First-principles data

Task: estimate the r2SCAN on HSE06 geometries result for Cd on Ga's site next to Zn on Ga's site in wurtzite GaN (space group P63mc) (charge 0, spin 1, about C1 symmetry, nucleus: Ga with 4 N at 1.93 to 1.95 Å, 4.8 Å from the atom with the most spin) (remark: the isotropic part lacks core polarization; in a test radical the isotropic part was over 25% off the all-electron value).
Answer: gallium-69 contact hyperfine constant -33.1 MHz and ⁶⁹Ga anisotropic hyperfine parameter b (A∥ = a + 2b) 0.72 MHz

Task: estimate the PBEsol on HSE06 geometries result for the In_Ga–V_Ga complex in β-gallium oxide (space group C2/m) (charge -1, spin 1, on the Ga site with 4 O at a mean 1.84 Å and the Ga site with 6 O at a mean 2.00 Å, about Cs symmetry, nucleus: Ga with 6 O at 1.91 to 2.09 Å, 1.98 Å from the atom with the most spin, mean of 2 alike) (remark: the isotropic part lacks core polarization).
Answer: gallium-69 contact hyperfine constant -45.9 MHz and ⁶⁹Ga anisotropic hyperfine parameter b (A∥ = a + 2b) -0.20 MHz